We ran PET-MAD-S 1.6 (machine-learned potential) on PtMo₂W (Amm2, orthorhombic) (remark: without LO-TO splitting) and found that its highest zone-center phonon frequency is 215 cm-1.
When ScCr2Si2 (I4/mmm) (on the lattice of SmCr2Si2) is calculated with GGA-PBEsol (remark: doubtful), the spin polarisation near the Fermi level is 42.43 %.
We ran GGA-PBEsol on SnMgSb₂ (I4̄2d, tetragonal) and found that its elastic constant C33 is 52.90 GPa, its elastic constant C44 is 21.74 GPa, its Poisson's ratio (Hill average) is 0.324, its longitudinal speed of sound in a polycrystal is 3.597 km/s, its transverse speed of sound in a polycrystal is 1.837 km/s and its elastic Debye temperature is 188.4 K.
When Si₈Ge₃C₃Sn₂ (Pm, monoclinic) is calculated with PBEsol+D3, the density of states within about 0.4 eV of the Fermi level is 0.134 states/eV per atom.